Compound, Symmetry, Case, Theory, Remark, Result, observed
rock-salt EuO, -, -, HSE06, -, magnetic moment 3.50 μB/atom, saturation moment per atom 3.4 μB (ground state)
NaBiO3, C2/m, -, r²SCAN+rVV10, -, formation energy -1.28 eV/atom, -
H/Si2/H under 0.5% tensile strain at an electron concentration of 1.7×10¹³ cm⁻², -, -, r²SCAN, -, Stark shift of the gap -6 meV; gate voltage 2.41 V; capacitance-equivalent thickness 1.66 nm, -
Hf3Nb2Ga3, P63/mcm, (0001) surface, r²SCAN, -, work function 3.64 eV, -
Ag2LiI3, Imm2, -, r²SCAN+rVV10, -, magnetic moment 0.00 μB/atom, -
BeCuAgI4, I-4, -, r²SCAN, -, density 5.18 g/cm³; energy above competing phases 13 meV/atom; cohesive energy 2.65 eV/atom, -
(01-12) Al3Li2AsO8 surface, R-3m, -, r²SCAN, -, surface energy 1.39 J/m2, -
Au2CuCsS2, P-31m, hydrogen interstitial (H_i), "r²SCAN+rVV10, against HSE06's band edges", -, "defect's donor level, below the conduction-band bottom 1.64 eV; defect's acceptor level, above the valence-band top 1.49 eV; defect's deepest level, from the nearer band edge 1.05 eV", -
SnLi2TeO6, C2, -, r²SCAN, -, density 5.07 g/cm³; energy above competing phases 17 meV/atom; cohesive energy 4.30 eV/atom, -
Sn4Ca3Se7, I4/mmm, -, r²SCAN+rVV10, -, volume 26.6 Å³/atom, -
(100) Nb5Ge2B surface, I4/mcm, -, RPBE, -, adsorption energy of H by RPBE -0.89 eV; adsorption energy of N by RPBE -1.64 eV; adsorption energy of H less that of N by RPBE 0.75 eV, -
IrB3S3, Cmc21, (100) surface, r²SCAN, -, ionization potential 5.77 eV, -
Al2ZnO4 spinel, Fd-3m, -, r²SCAN, -, binding energy of a hydrogen-like donor 88.84 meV; orbital radius of a hydrogen-like donor 9.4 Å; static permittivity that screens a point charge 8.6, -
"MoSe2 (dopant: Nb, doping density: 10^20.6/cm³, growth: 900 °C at anion share 0.8)", -, -, our DFT code (r²SCAN), -, log10 of the holes per cm³ 20.60; acceptor level 0.0840 eV; supersaturation -0.150 eV, -
45 nm Si:P ([P] = 1×10²¹ cm⁻³) on Si:B ([B] = 2×10¹⁷ cm⁻³) after a 1250 °C/0.001 s anneal with the interstitial concentration C_I scaled by 2, -, -, VASP (r²SCAN) with the Fermi model, -, drive-in 12.7 nm; sheet resistance 99.9 Ω/sq; slope at the junction 0.904 nm/decade; active dopant at the surface 33.8 10¹⁹ cm⁻³, -
VNaTeO6, P3, neutral oxygen monovacancy (v_O), r²SCAN+U, -, change of the net moment by a vacancy 0.00 μB, -
LaTeF, P-6m2, -, r²SCAN, -, magnetic moment 0.00 μB/atom, -
"InP: InP with 2 C and 2 O added, and 1 In and 1 P removed, in charge state −2, structure a9d00f", -, -, our DFT code (PBEsol), -, energy from the start 2.43 eV, -
(001) Ga7Fe13Mn5Ge3 surface, Pmm2, -, RPBE, -, adsorption energy of N by RPBE 0.19 eV; adsorption energy of O by RPBE 0.11 eV; adsorption energy of N less that of O by RPBE 0.08 eV, -
Ti10ScAs12, P3m1, -, r²SCAN, -, magnetic moment 0.00 μB/atom, -
2H-MoS2, P63/mmc, -, DD-r²SCANH with spin-orbit coupling, -, theoretical band gap 1.43 eV, -
(01-11) Nb6HfMg2O11 surface, P-3m1, -, r²SCAN, -, surface energy 1.93 J/m2, -
(110) B2 OsTi surface, Pm-3m, -, RPBE, "on (110), nearest to Os", barrier to splitting gaseous N2 in RPBE 0.20 eV; barrier to splitting adsorbed N2 in RPBE 0.74 eV, -
(0001) MgIBr surface, P-3m1, -, r²SCAN+rVV10, -, surface energy 0.09 J/m2, -
PbZrSi2O8, Pmma, -, HSE06, -, theoretical band gap 2.97 eV, -
"Si: the Si(001) surface with 2 Br and 2 Si added, structure f9dd32", -, -, our DFT code (PBEsol), -, energy from the start -0.06 eV, -
SnInF3, P4/nmm, -, optB86b-vdW, -, density 4.97 g/cm³, -
TbSc2Ni3Sb3, I-4m2, -, PBEsol, 4f moments left out, magnetic moment 0.00 μB/atom, -
MgPt2, Pnma, (210) surface, "PET-MAD, on a structure that it relaxed and DFT didn't", -, "adsorption energy of C by a learned potential, which relaxed the structure 1.68 eV", -
Al5CuNd3, P-3m1, -, r²SCAN, -, formation energy -0.50 eV/atom, -
SnGe2S6, Ccce, (001) surface, band alignment in G0W0 (on r²SCAN's bands), -, ionisation energy by G0W0 at the most stable face 7.02 eV; electron affinity by G0W0 4.65 eV, -
AlReSi, Cmcm, -, r²SCAN, -, magnetic moment 0.00 μB/atom, -